Computed values

Mo2VS5Se (P3m1) | HSE06+D3(BJ) | largest on-site spin moment: 1.031 μ_B
cesium hexafluoroosmate(V) (R-3), uniaxial [1-100] strain of +1.5% | r²SCAN0 | largest on-site spin moment: 2.396 μ_B